| Compound | Symmetry | Theory | Enthalpy of formation [eV/atom] |
|---|---|---|---|
| UCoC2 | P4/nmm | r2SCAN | -0.2 |